DFT results

Within HSE06, Ir_Si (site 1 of 2) in keatite (silica) (sublattice concentration 1/12) (remark: doubtful: two programs disagree under PBEsol) is found to have a lattice constant c of 9.083 Å.